Calculated properties

Ir growth on Ir(111) by thermal ALD, half-cycle A: Ir(CH2CHCH2)3, half-cycle B: O3, doses: 10 Pa for 2 s then 100 Pa for 10 s, with 5 s purges / a mean-field microkinetic model on rev-vdW-DF2 (worse than guessing on published processes) (remark: this model missed its lab check; the precursor already loosens a ligand as it lands; the model has no sink for the precursor's carbon, so any that stays limits growth; saturation is unsure, as dense layers rebuild the surface; self-limited growth) / net Ir deposition per ALD cycle at 200 °C 1.7 atoms/nm² / net Ir deposition per ALD cycle at 300 °C 1.9 atoms/nm²